Na2BaSnCl6 (R3) / TASK (remark: doubtful) / hole mass (harmonic mean over directions) 5.682 m_e
Sn2MgO2Cl2 (C2/m) / rVV10 / hole mass (harmonic mean over directions) 0.959 m_e
AlGaPBi (Cc) / r2SCAN / hole mass (harmonic mean over directions) 0.138 m_e / energy of mixing from Al2PBi and Ga2PBi in the I-42d structure 3.612 meV/atom
AgLiCdSiS4 (I-4) / AK13 / hole mass (harmonic mean over directions) 1.584 m_e
HfZr2S3Se3 (P3m1) / r²SCAN+D3(BJ) / hole mass (harmonic mean over directions) 0.327 m_e
LiLaTe2 (P-3m1) / r2SCAN / hole mass (harmonic mean over directions) 0.479 m_e
LaInSe2 (Pmn2_1) / PBEsol / hole mass (harmonic mean over directions) 0.266 m_e / shear modulus (Hill average) 31.56 GPa / Young's modulus (Hill average) 80.24 GPa / Poisson's ratio (Hill average) 0.271 / longitudinal speed of sound in a polycrystal 3.899 km/s
LiCdBiF6 (P3) / LDA (VWN) / hole mass (harmonic mean over directions) 1.664 m_e